First-principles data

With PBEsol, we obtain for cadmium mercury zinc sulfide (Cd3Hg2Zn3S8) (P3m1) (biaxially strained by -1% in the (0001) plane) an average volume per atom of 22.4 Å3/atom.

Calculations on cadmium zinc telluride (CdZn2Te3) (C222_1) with Stillinger-Weber (force field) yield an average volume per atom of 30.1 Å3/atom.

Calculations on intermetallic Ti5InAl4 (P4/mmm) with rev-vdW-DF2 yield a formation energy of -0.36 eV atom⁻¹.

Calculations on indium gallium aluminum nitride (In2GaAl2N5) (R3m) with r2SCAN yield an average volume per atom of 12.6 Å3/atom.

With r2SCAN, we obtain for copper zinc zirconium selenide (Cu2ZnZrSe4) (I-42m) (shear strain of +4.5% between the [001] and [100] directions) (remark: doubtful) a static ε_r of 12.1.

With PBEsol, we obtain for Ca2ZnH3O3F3 (Cm) a computed E_gap of 4.17 eV.

Calculations on Ba3Sc2Cu2O5Te2 (I4/mmm) with PBEsol (remark: doubtful) yield an average ε_∞ of 7.043 and a directionally averaged long-wavelength refractive index of 2.654.

Calculations on In3AlN3P (Cm) with MS-B86bl yield a formation energy of -0.08 eV atom⁻¹.